Computed values

Cmcm SrSn(010) on P42/mnm MgF2(100); r²SCAN+rVV10 (remark: this method failed a lab check: work of separation); separation work 0.656 J m⁻²
Pnma CaMnO3(010) on Fd-3m Gd2Ti2O7(100); r²SCAN+rVV10; separation work 1.77 J m⁻²; shortest nearest-neighbour distance across the interface 1.78 Å; interface dipole barrier 0.343 eV
CaO(100)/Ca₂SiO₄(100); r²SCAN+rVV10; separation work 0.988 J m⁻²; shortest nearest-neighbour distance across the interface 2.20 Å; interface dipole barrier 0.689 eV
SrF₂(111)/CaAgAs(0001), coincidence cell 2; r²SCAN+rVV10; separation work 0.578 J m⁻²; shortest nearest-neighbour distance across the interface 2.36 Å; interface dipole barrier -0.377 eV
R-3c AlF3(0001) on R-3 ZnSnF6(01-12), fit 2; r²SCAN+rVV10; separation work 0.971 J m⁻²; shortest nearest-neighbour distance across the interface 1.70 Å; interface dipole barrier 0.921 eV
Ba₃MgNb₂O₉(011̄1)/BaSnO₃(100); r²SCAN+rVV10; separation work 2.96 J m⁻²; shortest nearest-neighbour distance across the interface 2.01 Å; interface dipole barrier -2.13 eV
TaN(101̄0) (P6̄m2)/AlAs(110); r²SCAN+rVV10 (remark: this method failed a lab check: work of separation); separation work 0.910 J m⁻²
Pm-3n Nb3Pt(100) on Fm-3m CaO(100); r²SCAN+rVV10 (remark: this method failed a lab check: work of separation); separation work 1.60 J m⁻²
MgGeP₂(110)/CdZnTe₂(100) [zincblende (110)]; r²SCAN+rVV10; separation work 0.655 J m⁻²; shortest nearest-neighbour distance across the interface 2.48 Å; interface dipole barrier 0.121 eV
SrMg₂Sb₂(0001)/SrSi₆N₈(010); r²SCAN+rVV10; separation work 1.20 J m⁻²; shortest nearest-neighbour distance across the interface 2.03 Å; interface dipole barrier -1.41 eV
Mo(100)/t-ZrO₂(001), coincidence cell 2; r²SCAN+rVV10 (remark: this method failed a lab check: work of separation); separation work 2.39 J m⁻²
AlP(100)/TiO₂(112) (I4₁/amd); r²SCAN+rVV10; separation work 2.09 J m⁻²; shortest nearest-neighbour distance across the interface 1.80 Å; interface dipole barrier 1.02 eV
YSb(100)/Ag₂SeO₄(001); r²SCAN+rVV10 (remark: this method failed a lab check: work of separation); separation work 1.32 J m⁻²
ZrN(100)/BaS(100); r²SCAN+rVV10 (remark: this method failed a lab check: work of separation); separation work 0.740 J m⁻²
InSe(0001) (P6₃/mmc)/Sb₂TeSe₂(0001); r²SCAN+rVV10; separation work 0.284 J m⁻²; shortest nearest-neighbour distance across the interface 3.89 Å
2L-MnSe₂; r²SCAN+rVV10 (remark: this method failed a lab check: work of separation); interfacial work of separation 0.304 J m⁻²
Ir(100)/cubic ZnS(100), coincidence cell 2; r²SCAN+rVV10 (remark: this method failed a lab check: work of separation); separation work 2.83 J m⁻²
KZnF₃(100)/SrHfO₃(010); r²SCAN+rVV10; separation work 2.33 J m⁻²; shortest nearest-neighbour distance across the interface 1.92 Å; interface dipole barrier 1.36 eV
Ru(0001) on a VN(110) substrate; r²SCAN+rVV10; ideal work of separation (W_sep) 4.18 J m⁻²; effective work of adhesion min(W_sep, 2γ_metal) 4.18 J m⁻²; contact angle (CA) 73.3 °; interface spacing 1.78 Å
LuPO₄(110)/CuInO₂(011̄2), coincidence cell 2; r²SCAN+rVV10; separation work 0.821 J m⁻²; shortest nearest-neighbour distance across the interface 2.22 Å; interface dipole barrier -0.0242 eV
BaF₂(111)/MnTiO₃(0001); r²SCAN+rVV10; separation work 0.663 J m⁻²; shortest nearest-neighbour distance across the interface 2.10 Å; interface dipole barrier -0.127 eV
IrO₂(101)/Ti₃Al(101̄0); r²SCAN+rVV10; separation work 6.36 J m⁻²; shortest nearest-neighbour distance across the interface 1.93 Å; ΔΦ (IrO₂ relative to Ti₃Al) 1.83 eV
Fd-3m ZnGa2O4(111) on P63mc ZnO(11-20); r²SCAN+rVV10; separation work 1.90 J m⁻²; shortest nearest-neighbour distance across the interface 1.79 Å; interface dipole barrier -0.911 eV
NaCl(110)/hexagonal GaN(112̄0); r²SCAN+rVV10; separation work 0.613 J m⁻²; shortest nearest-neighbour distance across the interface 2.26 Å; interface dipole barrier -1.65 eV